First-principles data

We ran r2SCAN-D4//ωB97X-D3(BJ) on the gas-phase dissociative ionization e⁻ + BMeF2 → BMeF⁺ + F + 2 e⁻ (remark: not checked against measurements) and found that its thermochemical threshold energy at 0 K is 14.27 eV.

We ran r2SCAN-D4//ωB97X-D3(BJ) on the gas-phase dissociative ionization e⁻ + InMePh → InMe⁺ + Ph + 2 e⁻ (remark: not checked against measurements) and found that its thermochemical threshold energy at 0 K is 8.74 eV.

When dissociative electron capture by gaseous Si2HCl5 to give SiCl3SiHCl⁻ and atomic chlorine (parent molecule: pentachlorodisilane) is calculated with PBE0-D3(BJ)//ωB97X-D3(BJ) (remark: not checked against measurements), the thermochemical threshold energy at 0 K is 1.71 eV.

We ran r2SCAN-D4//ωB97X-D3(BJ) on the gas-phase dissociative electron attachment e⁻ + SnMe(OH)3 → SnMe(OH)2⁻ + OH (remark: not checked against measurements) and found that its thermochemical threshold energy at 0 K is 1.58 eV.

When the gas-phase ion-pair formation e⁻ + BMe(OH)2 → BMe(OH)⁺ + OH⁻ + e⁻ is calculated with r2SCAN-D4//ωB97X-D3(BJ) (remark: not checked against measurements), the thermochemical threshold energy at 0 K is 10.75 eV.

We ran PBE0-D3(BJ)//ωB97X-D3(BJ) on the gas-phase dissociative ionization e⁻ + GeMe2(CF3) → GeMe2⁺ + CF3 + 2 e⁻ (remark: not checked against measurements) and found that its thermochemical threshold energy at 0 K is 9.83 eV.

When electron-impact ion-pair formation from gas-phase AsO2H giving rearranged As(O)H⁺ and O⁻ is calculated with ωB97M-V//ωB97X-D3(BJ) (remark: not checked against measurements; unsure, as CCSD(T) disagrees), the thermochemical threshold energy at 0 K is 10.02 eV.

When the gas-phase dissociative ionization e⁻ + HfPh(OMe)3 → Hf(OMe)3 + Ph⁺ + 2 e⁻ is calculated with PBE0-D3(BJ)//ωB97X-D3(BJ) (remark: not checked against measurements), the thermochemical threshold energy at 0 K is 11.96 eV.